SevenNet-0+D3(BJ) (machine-learned potential) run on ordered RuGe0.75Si0.25 (space group R3, no. 146), under biaxial strain of -1.5% in the (0001) plane finished: atomic volume = 13.5 A^3/atom